Calculated properties

When Cu2CrS4 (P-42m) (-1% biaxial strain in the (001) plane) is calculated with rVV10, the strain energy is 1.547 meV per atom and the mean biaxial stress (tension positive) is -1.231 GPa.